DFT results

- three-step thermal ALD of Mo on Mo(110) with the pulse sequence MoCp(C3H5)(CO)2–O2–H2, doses: 10 Pa for 2 s then 100 Pa for 10 s then 100 Pa for 10 s, with 5 s purges: a mean-field microkinetic model on rev-vdW-DF2 (worse than guessing on published processes) (remark: this model missed its lab check; the precursor already loosens a ligand as it lands; the model has no sink for the precursor's carbon, so any that stays limits growth; saturation is unsure, as dense layers rebuild the surface; self-limited growth, with solid MoO2 favoured) net Mo deposition per ALD cycle at 200 °C 1.5 atoms/nm², net Mo deposition per ALD cycle at 300 °C 1.3 atoms/nm²
- thermal ALD of Mo3Si on Si-terminated Mo3Si(110) from Mo(N(CH3)2)4, then SiCl4, then H2, doses: 10 Pa for 2 s then 100 Pa for 10 s then 100 Pa for 10 s, with 5 s purges: a mean-field microkinetic model on RPBE//rev-vdW-DF2 (worse than guessing on published processes) (remark: this model missed its lab check; growth from the precursor alone may be false; the model has no sink for the precursor's carbon, so any that stays limits growth; saturation is unsure, as dense layers rebuild the surface; no growth of Mo3Si; that may be false, as this functional puts deposition too far uphill) net Mo deposition per ALD cycle at 400 °C 0.00 atoms/nm², net Si deposition per ALD cycle at 400 °C 0.00 atoms/nm²
- thermal ALD, film: MoSi2, starting surface: tetragonal MoSi2(112), Si-terminated, pulse sequence: Mo(CO)6, SiH3CH3, doses: 10 Pa for 2 s then 100 Pa for 10 s, with 5 s purges: a mean-field microkinetic model on optB88-vdW//rev-vdW-DF2 (worse than guessing on published processes) (remark: this model missed its lab check; the model has no sink for the precursor's carbon, so any that stays limits growth; saturation is unsure, as dense layers rebuild the surface; no growth of MoSi2, with solid SiC favoured; that may be false, as this functional puts deposition too far uphill) net Mo deposition per ALD cycle at 100 °C 0.00 atoms/nm², net Si deposition per ALD cycle at 100 °C 0.00 atoms/nm², net Mo deposition per ALD cycle at 200 °C 0.00 atoms/nm², net Si deposition per ALD cycle at 200 °C 0.00 atoms/nm²